First-principles data

Crystal & Symmetry & Case & Method & Result \\
\hline
CaMg₂As₂O₈ & R3̄ & - & GGA-PBEsol & formation energy -2.06 eV/atom \\
CuC₄N₆ & P4₂/mnm & lattice fixed to that of MnC₄N₆ & GGA-PBEsol & mean distance to the nearest neighbour 1.271 Å; mean distance from the Cu site to its 6 nearest neighbours 2.205 Å \\
iron(IV) chloride & I4̄2m & - & rVV10 & volume 25.4 Å³/atom \\
Na₂La₂SbCl₅ & I4/mmm & - & GW (G₀W₀@r2SCAN) & calculated band gap 0.65 eV \\
CrCu₇ & Fm3̄m & - & MACE-MPA-0 (machine-learned potential) & formation energy 0.13 eV/atom \\
NbRuCoAl & Pmmm & - & r²SCAN & volume 14.0 Å³/atom \\
Fe₆GaGe & P4/mmm & - & rSCAN & formation energy -0.11 eV/atom \\
Y2SnTe4 & Cm & at 0.5 GPa & HSE & lattice constant a 15.78 Å; lattice constant b 4.370 Å; lattice constant c 7.900 Å; density 5.541 g/cm³; mean distance to the nearest neighbour 3.025 Å; shortest distance from Y to its first shell of neighbours 3.015 Å \\